Zr3Fe4Sn4 [Pnma] by r2SCAN meta-GGA => states at the Fermi level per eV per atom of its element (Zr 4d) 0.59, states at the Fermi level per eV per atom of its element (Fe 3d) 0.61, states at the Fermi level per eV per atom of its element (Sn 5s) 0.013, states at the Fermi level per eV per atom of its element (Sn 5p) 0.14
Ti8V2Ir [C2/m, no. 12] by r2SCAN meta-GGA => states at the Fermi level per eV per atom of its element (Ti 3d) 0.73, states at the Fermi level per eV per atom of its element (V 3d) 0.43, states at the Fermi level per eV per atom of its element (Ir 5d) 0.13